First-principles data

Sr₂N (strontium subnitride) (space group R3̄m), strontium vacancy hopping, path: the easiest; r2SCAN+rVV10 on a learned potential's paths; migration energy: 0.78 eV
Pd₃Ta₂Se₈ (space group Pbam), selenium interstitial; r2SCAN with HSE06 band edges; unpaired electron count at charge +2: 0.00; unpaired electron count at charge +1: 1; unpaired electron count at charge 0: 0.00
InGa3O6 (space group P-1), O vacancy, site 2i at 0.24 0.32 0.4; DD-RSH-CAM (remark: further charges may be stable); (2+/0) defect level above the top of the valence band: 3.79 eV; (2+/0) defect level below the bottom of the conduction band: 1.43 eV
wurtzite-derived magnesium germanium nitride(010) slab, outermost layer N, subsurface MgGe, from the bulk band edges; hybrid DFT (HSE06); ionization potential (IP): 6.43 eV
M-type lutetium tantalate, zirconium replacing lutetium; r2SCAN with HSE06 band edges; (1+/0) defect level above the top of the valence band: 4.72 eV; (1+/0) defect level below the bottom of the conduction band: 1.00 eV
Sn₂Cu₅S₇(201̄) slab (space group C2), outermost layer a half-occupied layer of Cu, subsurface S; DFT (r2SCAN); E_vac − EF: 5.49 eV
ZnCd₂MgO₄ (space group Imma), lithium replacing cadmium, site 4a at 0 0 0, in the growth that favours it most; r2SCAN with HSE06 band edges (remark: further charges may be stable); defect formation energy of the +1 charge state for EF at the valence band edge: 1.05 eV; defect formation energy of the -1 charge state for EF at the valence band edge: 1.40 eV
Ir₃Se₈(022̄1) slab (space group R3̄), outermost layer 3 Se, subsurface Se; DFT (r2SCAN); isotropic surface stress f (tensile positive): 2.0 N/m
half-Heusler BiCoZr(111) slab, outermost layer Bi, subsurface Co, from the bulk band edges; hybrid DFT (HSE06); ionization potential (IP): 5.01 eV
Sr₂Sc₂B₄O₁₁ (space group P1̄), nitrogen replacing oxygen, site 1a at 0 0 0; r2SCAN with HSE06 band edges (remark: further charges may be stable); ZPL (e⁻ capture at q = 0): 3.85 eV; Franck-Condon shift dFC for capture of an electron by a center of charge 0: 1.21 eV; average vibrational quantum for electron capture by a centre of charge 0: 107 meV; lower-bound Huang-Rhys factor for capture of an electron by the defect with charge 0: 11.4; configuration-coordinate crossing-point barrier for electron capture by the 0 charge state: 1.43 eV; photoluminescence peak energy for radiative recombination of a conduction-band electron with the defect in charge state 0: 2.64 eV
Sc₂Mo₃O₁₂ (scandium molybdate) (space group Pbcn), (010)-oriented surface, outermost layer 4 O, subsurface Mo and 2 Mo; DFT (r2SCAN); E_surf: 0.60 J m-2
CdYCsSe₃ (space group Cmcm), indium replacing cadmium; DD-RSH-CAM; (1+/1-) defect level above the top of the valence band: 2.97 eV; (1+/1-) defect level below the bottom of the conduction band: 0.81 eV
Na₂IrO₆H₆(001) slab (space group P1̄), outermost layer OH, subsurface Na; r2SCAN+rVV10; outward relaxation of surface O atoms relative to the slab center: -0.07 Å; outward relaxation of surface H atoms relative to the slab center: 0.40 Å
CdHgS₂ (space group Pna2₁), mercury antisite on the cadmium site, in the growth that favours it most; r2SCAN+rVV10 with HSE06 band edges; defect formation energy of the +2 charge state for EF at the valence band edge: 0.38 eV; defect formation energy of the 0 charge state for EF at the valence band edge: 0.09 eV
Ga₂MgSiN₄ (space group I4̄2m), nitrogen vacancy, in the growth that favours it most; r2SCAN with HSE06 band edges; formation energy with the Fermi level at midgap: 2.32 eV
Cu2HgSiSe4 (space group Pmn21); DFT (r2SCAN); dNN(Si–Se): 2.30 Å; dNN(Cu–Se): 2.40 Å; dNN(Hg–Se): 2.67 Å